At the ωB97M-V//r2SCAN+rVV10 level, the etch step *Hf + *OH + HCl(g) → *Hf-Cl + H2O(g) (HCl turning OH into H2O) on aminated monoclinic HfO2(001), with 3.8 bridging NH2 and 3.8 bridging OH per nm² (1.06 nm² cell) (remark: not checked against measurements; the surface is metastable, as it has a lower form) shows a reactant adsorption energy before reaction (negative means binding) of -0.25 eV and a ΔE (separated reactants → separated products, best site) of 0.72 eV.

According to HSE06-D3(BJ)//r2SCAN+rVV10 with a ωB97M-V cluster correction, the reaction AsH3(g) + Cl* → AsH2* + HCl(g) (exchange with a surface group; the two bonds swap partners) at a surface Ge atom next to Si on Cl-saturated Si(001)-(2×1) surface (2.36 nm² cell) (remark: not checked against measurements) has an E_ads before reaction (negative = bound) of -0.18 eV, a reaction energy from separated reactants to separated products of -0.07 eV and a relative energy of the adsorbed product state before desorption (separated reactants = 0) of 0.09 eV.

At the HSE06-D3(BJ)//r2SCAN+rVV10 level, the etch step (*O)3SiH + HF(g) → (*O)3SiF + H2(g) (HF replacing H) on α-cristobalite SiO2(101) with 4.9 single silanols per nm² (1.63 nm² cell) (remark: not checked against measurements) shows an E_ads of the reactant (negative if bound) of -0.64 eV, a reaction energy from separated reactants to separated products of -1.30 eV, a relative energy of the adsorbed product state (separated reactants = 0) of -1.38 eV and a desorption energy of the gas-phase product of 0.08 eV.

According to ωB97M-V//r2SCAN+rVV10 with a CCSD(T) cluster correction, the etch step (*Si)2(*SiH)Si(OH) + HF(g) → (*Si)2SiF(OH) + *SiH2 (HF breaking the Si-Si dimer bond) on Si(100)-(2×1), with one H on each dimer atom (1.18 nm² cell) (remark: not checked against measurements) has a reactant adsorption energy before reaction (negative means binding) of -0.50 eV and an energy change from the separated reactants to the product of -1.58 eV.

At the RPBE//r2SCAN+rVV10 level, the reaction O-H* + SiH3(NiPr2) → O-SiH3* + HNiPr2 (first ligand exchange) on Ge(100)-(2×1) with 0.5 ML OH and 0.5 ML H, one of each per dimer, every OH on the same side of the dimer row (1.28 nm² cell) (remark: not checked against measurements) shows a reactant adsorption energy (negative if bound) of 0.43 eV, a reaction energy from separated reactants to separated products of -0.60 eV and a ΔE_rxn from the separated reactants to the separated products, at the most favourable site found of -0.51 eV.

At the r2SCAN+rVV10 level, the reaction HfCl4 → HfCl3* + Cl* (dissociative adsorption) on bare amorphous Al2O3 (1.11 nm² cell) (remark: not checked against measurements; one patch of a glass that a learned potential made) shows an E_ads before reaction (negative = bound) of -3.14 eV and a relative energy of the product (non-interacting reactants taken as zero) of -3.30 eV.

At the HSE06-D3(BJ)//r2SCAN+rVV10 level, the reaction N-MoF5* + N2H4 → N-MoF4(NHNH2)* + HF (co-reactant's ligand exchange; following N-H* + MoF6 → N-MoF5* + HF; the grafted Mo is bonded to one N of the surface; one surface proton has also moved) on β-Si3N4(0001) bearing 6.0 NH2 groups and 6.0 NH groups per nm² (1.50 nm² cell) (remark: not checked against measurements) shows a reactant adsorption energy (negative if bound) of -0.57 eV, a reaction energy from separated reactants to separated products of 0.06 eV, a ΔE_rxn from the separated reactants to the separated products, at the most favourable site found of 0.02 eV, an energy change from separated reactants to products still adsorbed on the surface of -0.61 eV and a desorption energy of the gaseous product of 0.67 eV.